DFT results

Ru(CH3C(CH2)C(CH2)CH2)* on Ru(10-15) was studied in rev-vdW-DF2 (remark: this method missed its lab check), where its formation energy referenced to solid Ru and gas-phase CH4 and H2 equals 3.29 eV.